## Si(111), with one H on each top Si atom, band of the bend of SiH bonded to three Si (8 modes per cell) at the reacting site before the step Si-H* + MoO2Cl2 → Si-MoO2Cl* + HCl, 1.2 nm² cell
rev-vdW-DF2 results
remark: not checked against measurements
infrared intensity I⊥ (per cell, field perpendicular to the surface plane): 0.0 km/mol